Crystal & Space group & System & Theory & Result \\
\hline
BaNiSnGe$_2$ & I4mm & - & DFT-r2SCAN & average DOS within approximately ±0.2 eV of the Fermi level 0.396 states/eV per atom; directionally averaged bare plasma frequency 4.777 eV; in-plane Drude plasma frequency 5.169 eV; Drude plasma energy ħω_p along the c axis 3.875 eV; ρ$_{0λ}$ averaged over transport directions 16.03 10⁻¹⁶ Ω m²; bulk resistivity × MFP, basal plane 13.94 10⁻¹⁶ Ω m² \\
GaAlInB$_2$N$_5$ & Cm & -0.8% isotropic strain within the (001) plane & DFT-r2SCAN & maximum first-shell Al–neighbour separation r$_{max}$ 1.904 Å; strain perpendicular to the (001) plane 0.586 % \\